Simulation summary

formula; case; theory; remark; E_ad (negative values indicate attraction to the surface) [eV]
Mo(CO)₆ adsorbate on the clean (111) surface of iridium; molecularly adsorbed at 0.98 per nm²; rev-vdW-DF2; "the same calculation in r2SCAN+rVV10 missed its lab check; at best metastable, as a reacted form is lower in r2SCAN+rVV10"; -2.78